We ran DFT-PBEsol on the band of the O-H stretch of weakly hydrogen-bonded OH bonded to Si (the lower in wavenumber of 2 such; 2 modes per cell) at the reacting site before the step O-H* + Mo(NtBu)2(NMe2)2 → O-Mo(NtBu)2(NMe2)* + HNMe2 on hydroxylated α-cristobalite SiO₂(101) (single silanols, 4.9 OH/nm²) (computational cell 1.6 nm² in area) (remark: such values missed their lab check in r2SCAN+rVV10) and found that its harmonic wavenumber (intensity-weighted mean) is 3492 cm-1.